DFT results

At the r²SCAN level, La2Cu2O2TeS [P4mm] shows a cell volume per atom of 18.7 A^3/atom.
At the r²SCAN level, ZrPd12In3 [P4/mmm] shows a cell volume per atom of 16.0 A^3/atom.
At the r²SCAN+rVV10 level, SrZnBiSb [I4/mmm] shows a cell volume per atom of 28.4 A^3/atom.
At the r²SCAN+rVV10 level, Sn2GeBr6 [P-3m1] shows a cell volume per atom of 32.2 A^3/atom.
According to r²SCAN, Hf2RhPd5 [Pbam] has a cell volume per atom of 15.6 A^3/atom.
At the r²SCAN level, Li5BrO6 [C2/m] shows a cell volume per atom of 8.4 A^3/atom.
At the r²SCAN level, Ca2InSn2 [P4/mbm] shows a cell volume per atom of 28.7 A^3/atom.
According to r²SCAN, BaAgIn2Pb [I4mm] has a cell volume per atom of 29.4 A^3/atom.